First-principles data

With DFT (r2SCAN), we obtain for AcSCl (F-43m) (+0.5% biaxial strain in the (111) plane) a volume of 29.4 Å³ per atom.
Calculations on Sr2Ca2SbBiO (I4mm, tetragonal) (uniaxially strained by -1% along [001]) with r2SCAN+D4+SOC yield a volume of 27.8 Å³ per atom.
Calculations on CdAs2 (I4122) with PET-OMAD-S (machine-learned potential) yield a volume of 24.8 Å³ per atom.
With DFT (r2SCAN), we obtain for CuGaAl (P4/nmm, tetragonal) a volume of 15.7 Å³ per atom.